Calculated properties

With HSE, we obtain for AmTiSiO5 (space group Cc) a max abs(m) in Am atomic spheres of 5.53 μ_B and a max abs(m) in Ti atomic spheres of 0.58 μ_B. Calculations on monoclinic CuNiP2O7 (space group C2) with HSE yield a max abs(m) in Ni atomic spheres of 1.73 μ_B and a max abs(m) in Cu atomic spheres of 0.80 μ_B.